Simulation summary

crystal & space group & functional & effective isotropic shear modulus μ [GPa] & isotropic Young's modulus [GPa] & polycrystalline Poisson's ratio ν & elastic tensor component C11 [GPa] & elastic tensor component C12 [GPa] & elastic tensor component C13 [GPa] \\
\hline
CeCu2Si2 & I4/mmm & PBEsol & 80.1 & 199 & 0.244 & 231 & 59.1 & 93.7 \\